We ran r2SCAN with semicore states on an O atom (bonded to 1 In and 2 Ga at 1.86 to 2.14 Å) in amorphous InGaZnO<sub>4</sub> with a low mass density of 4.75 g cm⁻³ (undefected host, quenched structure no. 4) (remark: such values missed their lab check; a learned potential made the glass) and found that its ¹⁷O quadrupolar coupling constant C_Q is 5.79 MHz. We ran r2SCAN+rVV10//rev-vdW-DF2 on 1,5-cyclooctadiene adsorbed as an adlayer on Ir(111) (1.61 nm² cell, cod: 1,5-cyclooctadiene) (remark: not checked against measurements) and found that its coverage-averaged adsorption energy at 0.6/nm², per adsorbate, negative when stable is -2.59 eV, its coverage-averaged adsorption energy at 1.2/nm², per adsorbate, negative when stable is -2.47 eV, its coverage-averaged adsorption energy at 1.9/nm², per adsorbate, negative when stable is -2.40 eV, its coverage-averaged adsorption energy at 2.5/nm², per adsorbate, negative when stable is -2.16 eV and its coverage-averaged adsorption energy at 3.1/nm², per adsorbate, negative when stable is -2.09 eV. When an O atom (bonded to 3 In; 3.19 Å from the defect) at interstitial H (charge -1; as a hydroxyl; nearest metals Zn at 2.4 Å, Ga at 2.5 Å, In at 2.6 Å, In at 2.7 Å and In at 2.8 Å) in amorphous phase of In-Ga-Zn-O with 5:1:3 cation stoichiometry is calculated with r2SCAN meta-GGA (remark: not checked against measurements; a learned potential made the glass; metals trap two of the electrons, and in HSE06 such forms are almost never as stable as charge +1; without the cell's charged background, about 0.2 eV higher per unit of positive charge; with the core hole its sign may differ), the initial-state oxygen 1s core-electron binding energy minus its mean value in the film without defects is -0.71 eV and the ΔE<sub>B</sub>(O 1s, initial state) with respect to the same site in the defect-free cell is -0.35 eV. When the isolated neutral Cr–La diatomic system (b = 0 trajectory on the lowest electronic state found, as a function of relative translational energy) is calculated with scalar-relativistic ωB97M-V (remark: not checked against measurements), the r<sub>min</sub>(E = 1000 eV) is 0.615 Å and the r<sub>min</sub>(E = 3000 eV) is 0.442 Å.